compound & space group & system & method & remark & largest single-site spin moment (m_max) [Bohr magnetons] \\
\hline
tetragonal NpOS & P4/nmm, #129 & (100) facet, 9.4 Å film & r2SCAN & - & 3.218 \\
tetragonal VTl₂F₄ & I4/mmm, #139 & - & PBEsol & doubtful & 2.315 \\
rhombohedral MgSnF₆ & R3̄, #148 & Sb replacing Sn (Sb_Sn), 1 in 4 & DSH & doubtful: differences from other cells or methods may come from unequal k-meshes, smearings or other settings & 0.454 \\
Cu₃GeO₄ & - & (010)-oriented film, about 11 Å thick (on the ordered crystal's own axes), with S for the outermost O & HSE12s & - & 0.520 \\
tetragonal CdCoOS & P4/nmm, #129 & (101) facet, 10.2 Å film & HSE06 & - & 2.591 \\
CdCl2-type CoCl₂ & R3̄m, #166 & two-dimensional (2D) nanosheet, 2 layers & LDA & - & 2.380 \\
rhombohedral BaSrOsRhO₆ & R3, #146 & - & HSE06 & - & 2.052 \\
Gd2Mo3O12 & P-421m & - & r2SCAN & - & 6.750 \\